Crystal; Symmetry; System; Method; Volume per atom [A^3/atom]
Nb₂VRh; P4/mmm, tetragonal; under biaxial strain of +3% in the (001) plane; SG4; 15.9